Simulation summary

rev-vdW-DF2 run on NbCp(CO)4 adsorbed on Si-terminated NbSi2(10-12) (remark: some starts fell apart, so it may be short-lived) finished: d(Nb_ads–Si_surf), shortest = 2.79 Å, shortest Nb_ads–Nb_surf distance = 3.35 Å, d(C_ads–Si_surf), shortest = 1.92 Å, d(C_ads–Nb_surf), shortest = 2.07 Å, d(O_ads–Nb_surf), shortest = 2.25 Å, max. Nb-C bond length (adsorbate) = 2.67 Å